DFT results

| Compound | Space group | Case | Theory | Remark | Result |
|---|---|---|---|---|---|
| a-InGaZnO4 at a low density of 5.24 g/cm³ | - | O atom (of a hydroxyl; neighbours Ga at 1.85 Å (which has 4 O), In at 2.18 Å (5 O); H at 0.992 Å; 0.99 Å from the defect) at interstitial H (charge -1; as a hydroxyl; nearest metals Ga at 2.5 Å, In at 2.6 Å, Zn at 2.8 Å, In at 3.0 Å and In at 3.1 Å) | LAK on r²SCAN geometries | such values missed their lab check; a learned potential made the glass; metals trap two of the electrons, and in HSE06 such forms are almost never as stable as charge +1 | ¹⁷O quadrupolar coupling constant C_Q 6.08 MHz; asymmetry η_Q of the quadrupole coupling tensor 0.63 |
| Al | Fm-3m | Ga on Al's site at the intrinsic stacking fault on (111), relative to its site in the bulk | PBEsol on rescaled r²SCAN geometries (VASP) | not checked against measurements | site energy at 1.2 Å from the fault center (hexagonal stacking) -0.031 eV; site energy at 3.5 Å from the fault center (cubic stacking) 0.001 eV |
| methylated amorphous SiO2 (a model of SiOCH), with 2.8 Si-CH3 and 1.4 OH per nm², carrying the product of O-H* + Ru(EtCp)2 → O-Ru(EtCp)* + EtCpH | - | H2 adsorbed, 1.45 nm² cell, gas at 10 Pa | transition-state theory on HSE06-D3(BJ)//r²SCAN+rVV10 | not checked against measurements; one patch of a glass that a learned potential made; the precursor's own reaction is doubtful; the slab may have a lower form | log10 θ_eq of the intact molecule at 250 °C, neglecting reactions -5.9 |
| gaseous WH2Cl2 | - | name: dichlorodihydridotungsten | ωB97M-V//ωB97X-D3(BJ) | - | spin multiplicity of the ground state 3 |
| amorphous InZnO_x (In/Zn = 2/1) | - | O atom (bonded to 3 In and 1 Zn; to 2 In and 1 Zn without the defect; 3.57 Å from the defect) at interstitial H (charge -1; as a hydroxyl; nearest metals In at 2.6 Å, Zn at 2.7 Å, In at 2.7 Å, In at 2.7 Å and Zn at 2.8 Å) | r²SCAN | such values missed their lab check; a learned potential made the glass; it may ionize in a larger cell; metals trap two of the electrons, and in HSE06 such forms are almost never as stable as charge +1 | ¹⁷O quadrupolar coupling constant C_Q -2.06 MHz; asymmetry η_Q of the quadrupole coupling tensor 0.76 |
| rutile TiO2 | P42/mnm | interstitial Pt | G0W0 from r²SCAN + r²SCAN relaxation energies | a lower state may be missing; spin-orbit coupling matters here, and is left out; less sure for a partly filled d or f shell; the host's gap is unsure; not converged with the cell's size; not checked against measurements | transition level (4+/2+) above E_v 2.18 eV |
| ferroelectric orthorhombic hafnium oxide | - | silicon atom occupying a hafnium lattice site, charge +1, spin 1/2, about C1 symmetry, nucleus: Hf with 7 O at 2.04 to 2.32 Å, 3.54 Å from the atom with the most spin | HSE | the electron may be partly the host's own | ∫(ρ↑ − ρ↓) dV over the atom's Voronoi cell -0.001 electrons; N_d↑ − N_d↓ in the atom's PAW sphere -0.001 electrons |
| Σ55 (756)[11-2] symmetric tilt grain boundary in bcc Ta | - | - | RPBE | not checked against measurements | work of separation per unit area 3.75 J/m2 |
| gaseous GeO2 | - | name: germanium dioxide | binary-encounter-Bethe (BEB) theory on Hartree-Fock orbitals with an ωB97M-V threshold | not checked against measurements | total ionization cross section at an incident electron energy of 200 eV 4.66 Å²; total ionization cross section at an incident electron energy of 500 eV 2.86 Å²; total ionization cross section at an incident electron energy of 1000 eV 1.76 Å² |
| the reaction CH2CO* → CH2C* + O* on Rh(111) | - | - | harmonic transition-state theory on rev-vdW-DF2 | this method missed its lab check on barriers | 200 °C forward rate constant, log10(k/s⁻¹) -0.8; 300 °C forward rate constant, log10(k/s⁻¹) 1.6; 400 °C forward rate constant, log10(k/s⁻¹) 3.3; log₁₀(k_−1/s⁻¹), reverse step, per site with θ = 1 for each reacting adsorbate, T = 300 °C -0.8; log₁₀ of the surface reaction probability per collision from the gas phase at 300 °C -1.1 |
| reaction SiI* → I* + Si* on Si-terminated TiSi(210) (axes b < c < a) | - | - | RPBE//rev-vdW-DF2 | - | E_a from the adsorbed reactant 0.11 eV |
| Re(0001) at a terrace loading of 1.0 Br/nm² | - | etch step *ReBr + *Br → ReBr2(g) (the Re is an adatom, and takes Br from the terrace), 1.05 nm² surface cell | rev-vdW-DF2//r²SCAN+rVV10 | not checked against measurements; a higher saddle may lie on the way | activation barrier 0.70 eV; E_a,rev (from the adsorbed products) 0.51 eV |
| wurtzite AlN with As on 8.33% of the anion sites | - | stress-free, Al48N44As4 cell, single domain | r²SCAN | not checked against measurements | elastic stiffness C11 358 GPa; elastic stiffness C12 128 GPa; elastic stiffness C13 92 GPa; elastic stiffness C33 364 GPa; elastic stiffness C44 107 GPa |
| fluorinated silica glass (SiOF) at 7 at.% F (simulated as Si36F8O68) | - | reaction Si-O + NH3 → Si-NH2 + H-O of one molecule with one Si-O bond, at one 1.63 Å bond selected for low transition-state and product energies, attacked Si coordinated by 4 O, leaving O by 2 Si, Si–O–Si angle 123° | transition-state theory on r²SCAN+rVV10 | not checked against measurements; the glass is a bond-switching model; other bonds change too; may be several orders of magnitude too high; includes the molecule's move from another atom, where it may react more easily; no tunnelling or back reaction | log10 of the rate constant in s⁻¹ from the pre-reaction complex at 25 °C -0.7 |
| cyclo[C(CHCH)CHCHCHCHCH](ads) on Mo(321) | - | - | optB88-vdW//rev-vdW-DF2 | the same calculation in rev-vdW-DF2 missed its lab check | E_form using CH4 gas and H2 gas as references 5.72 eV |
| Li-Pd compound LiPd | P-6m2, #187 | J ⟂ [11-20] within the (0001) surface plane, single crystal, Fuchs-Sondheimer-type diffuse surfaces with p = 0 | r²SCAN + a Boltzmann size-effect model | not checked against measurements; its bulk resistivity comes from a calculation that missed its lab check | resistivity at 295 K for a film thickness of 5 nm 4.35 μΩ·cm; resistivity at 295 K for a film thickness of 10 nm 3.39 μΩ·cm; resistivity at 295 K for a film thickness of 20 nm 2.87 μΩ·cm |
| amorphous InZnO_x (In/Zn = 1/3) | - | Zn atom (bonded to 4 O; 3.64 Å from the defect) at an O vacancy (charge +2; the missing O was bonded to 2 In and 2 Zn; nearest metals In at 1.6 Å, Zn at 2.8 Å, In at 2.8 Å, Zn at 3.2 Å and Zn at 3.2 Å) | HSE06 on r²SCAN geometries | such values missed their lab check; a learned potential made the glass; includes a lasting rearrangement of the glass | ⁶⁷Zn NMR quadrupolar coupling parameter C_Q 21.8 MHz |
| α-alumina | - | antimony atom occupying an aluminum lattice site, charge -3, spin 1/2, about C1 symmetry, nucleus: O with 3 Al at 1.78 to 1.86 Å and 1 Sb at 2.34 Å, 2.34 Å from the atom with the most spin | HSE | this charge is never the stable one | smallest-magnitude principal value of the ¹⁷O hyperfine tensor -101 MHz; ¹⁷O principal hyperfine coupling constant (middle by magnitude) -101 MHz; ¹⁷O principal hyperfine coupling constant (largest in magnitude) -148 MHz; A_iso^core(¹⁷O) 11.3 MHz |
| a single Cu adatom on Cu(111) with Sn in a quarter of its top layer | - | - | transition-state theory on r²SCAN+rVV10 | not checked against measurements; the added element's arrangement is assumed; the prefactor is assumed, and may be tenfold off | exchange rate per path with a surface atom at 25 °C 6.8e-05 s⁻¹; exchange rate per path with a surface atom at 100 °C 0.15 s⁻¹; exchange rate per path with a surface atom at 250 °C 950 s⁻¹; exchange rate per path with a surface atom at 400 °C 120000 s⁻¹ |
| Cu on Zr's site in free-standing monolayer 1T-ZrS2 | - | - | r²SCAN+rVV10 | not checked against measurements | formation energy when neutral (from fcc Cu and hcp Zr) 6.87 eV |
| palladium | Fm-3m, #225 | interstitial carbon, lowest-energy site, C coordinated by 6 Pd, relative to C in diamond | r²SCAN | this method missed its lab check on heats of solution; run without spin, though r2SCAN would give the crystal moments | energy of solution ΔE_sol (ZPE not included) 0.39 eV |
| gas-phase reaction NbI3 → NbI2 + I | - | - | r²SCAN+rVV10//PBE0-D3(BJ) | not checked against measurements | ΔH_298K of reaction 292.5 kJ mol⁻¹ |
| the gas-phase dissociative electron attachment e⁻ + MgH(tBu) → Mg(tBu)⁻ + H | - | - | r²SCAN-D4//ωB97X-D3(BJ) | not checked against measurements | thermochemical threshold at 0 K 1.82 eV |
| LiYCu2P2 (lithium yttrium copper phosphide) | P-3m1, #164 | geometry optimized at the r²SCAN level | r²SCAN | - | ⟨v_F⟩ 6.29 ×10⁵ m/s |
| polar orthorhombic (Pca21) Hf0.5Zr0.5O2 with Si on 3.12% of the cation sites | - | stress-free, one quasi-random Zr16Hf15SiO64 cell, single domain, axis 1 the long one and 3 along the polarization as counted from fluorite | HSE | not checked against measurements | piezoelectric coefficient e33 -1.11 C/m2; piezoelectric coefficient e31 -1.92 C/m2; piezoelectric coefficient e32 -1.54 C/m2; piezoelectric coefficient e15 -0.26 C/m2; piezoelectric coefficient e24 0.65 C/m2 |
| Y in place of Hf paired with a vacancy of O at the 180° domain wall on (010) in polar orthorhombic (Pca21) Hf0.5Zr0.5O2 | - | with the tetragonal pattern reversed and the polar layers in register, which is locally Pbca, cations ordered in planes that alternate along c, charge +1, defect at (0, 0, 0) and (0.25, -0.25, -0.25) of the non-polar parent's cell, 3-fold O site, one defect per 53 Å² of wall | r²SCAN on r²SCAN+rVV10 geometries | not checked against measurements; the defect partly reverses its neighbours; the defect changes its form as the wall passes; the defect's form is only metastable; uncorrected for its images' field, which can attract the wall | absolute energy difference between the two domains 0.111 eV |
| amorphous In-Ga-Zn-O (In:Ga:Zn = 1:1:2) | - | Zn atom (bonded to 3 O; 2.45 Å from the defect) at interstitial H (charge -1; as a hydroxyl; nearest metals Ga at 2.3 Å, Zn at 2.4 Å, Zn at 2.5 Å, Ga at 2.6 Å and In at 2.8 Å) | r²SCAN | not checked against measurements; a learned potential made the glass; metals trap two of the electrons, and in HSE06 such forms are almost never as stable as charge +1; includes a lasting rearrangement of the glass; without the cell's charged background, about 0.2 eV higher per unit of positive charge; with the core hole its sign may differ | initial-state Zn 1s binding energy relative to the average for zinc in the defect-free film 1.02 eV; initial-state ΔBE(Zn 1s) vs. the same atom without the defect 0.31 eV |
| gaseous Nb(NMe2)2⁻ | - | triplet, anion of: bis(dimethylamido)niobium | ωB97X-D3(BJ) | - | centre-to-ligand Nb–N distance 2.010 Å; N–Nb–N valence angle 141 ° |
| the reaction Ru(CH3CH)Cp(CO)2* → RuCp(CO)2* + CH3CH* on Ru(10-15) | - | - | harmonic transition-state theory on RPBE//rev-vdW-DF2 | - | 200 °C forward rate constant, log10(k/s⁻¹) 12.4; 300 °C forward rate constant, log10(k/s⁻¹) 12.5; 400 °C forward rate constant, log10(k/s⁻¹) 12.5; log₁₀(k_−1/s⁻¹), reverse step, per site with θ = 1 for each reacting adsorbate, T = 300 °C -4.6 |
| niobium | - | diffusion of the Cu_Nb-v_Nb complex, path: the lowest for long-range travel | GGA-PBEsol | this method makes the host too soft in shear; an unconfirmed saddle; this method missed its lab check | activation energy for migration under hydrostatic strain, volume change -1.5% 0.965 eV; activation energy for migration under hydrostatic strain, volume change +1.5% 0.894 eV; diffusion barrier with -2% equibiaxial strain applied in the (110) plane (most favourable orientation) 0.895 eV; diffusion barrier with +2% equibiaxial strain applied in the (110) plane (most favourable orientation) 0.869 eV; activation energy for migration in the most favorable orientation, uniaxially stressed along [100] to -1% strain 0.939 eV; activation energy for migration in the most favorable orientation, uniaxially stressed along [100] to +1% strain 0.935 eV |
| Hf-doped β-Ga2O3 (C2/m, 4.17% of Ga sites substituted, 1.6×10²¹ cm⁻³) | - | periodically repeated neutral dopants, site with 6 O neighbors and point symmetry m, r2SCAN lattice constants of the pristine host, no SOC | HSE06 on r²SCAN geometries | this method missed its lab check | E_F − E_V 5.502 eV; upward shift of the absorption onset energy 1.377 eV; optical (conductivity) effective mass of electrons 0.456 m_e; plasma energy E_p without background dielectric screening 2.19 eV |
| tetragonal BaTiO3 | P4mm | interstitial Zn | HSE | the perfect host is probably unstable at 0 K; a lower state may be missing; a further charge may be stable; this method missed its lab check | highest stable charge state 2 e; minimum stable charge state 0.00 e |